DFT results

We ran DFT-r2SCAN on a MgZnSe2(11-20) slab [No. 156] (t_film = 8.3 Å) and found that its average nearest-neighbor distance is 2.437 Å, its slab thickness between the outermost nuclei is 6.649 Å and its separation of the closest pair of atoms is 2.368 Å.
We ran DFT (LDA) on a (110) film of AgCuAl2 (approximately 8 Å thick, with Au on the outermost Ag sites) and found that its average nearest-neighbor distance is 2.576 Å, its vertical distance between the top and bottom atoms is 6.363 Å and its nearest-neighbour separation between a substitutional atom and the host film is 2.646 Å.
We ran DFT-PBEsol on a CuPt-ordered InAlP2(11-20) slab [No. 160] (t_film = 4.0 Å) and found that its average nearest-neighbor distance is 2.351 Å, its slab thickness between the outermost nuclei is 2.635 Å and its separation of the closest pair of atoms is 2.298 Å.
When a CdZnSeTe(11-20) slab [No. 156] (t_film = 6.4 Å) is calculated with DFT-PBEsol, the average nearest-neighbor distance is 2.493 Å, the slab thickness between the outermost nuclei is 4.632 Å and the separation of the closest pair of atoms is 2.368 Å.
When an InGa2PAs2(11-20) slab [No. 156] (t_film = 10.3 Å) is calculated with DFT-PBE, the average nearest-neighbor distance is 2.468 Å, the slab thickness between the outermost nuclei is 9.232 Å and the separation of the closest pair of atoms is 2.371 Å.
When an In5Sb4Bi(11-20) slab [No. 160] (t_film = 9.3 Å) is calculated with DFT-PBEsol, the average nearest-neighbor distance is 2.826 Å, the slab thickness between the outermost nuclei is 7.934 Å and the separation of the closest pair of atoms is 2.803 Å.
When the (110) surface of InBi [F-43m] (9.7 Å film) is calculated with DFT-PBE, the average nearest-neighbor distance is 2.953 Å, the slab thickness between the outermost nuclei is 7.938 Å and the separation of the closest pair of atoms is 2.944 Å.
When a Li2AuNiO4(100) slab [No. 119] (t_film = 10.8 Å) is calculated with DFT-PBE, the average nearest-neighbor distance is 1.981 Å, the slab thickness between the outermost nuclei is 9.090 Å and the separation of the closest pair of atoms is 1.800 Å.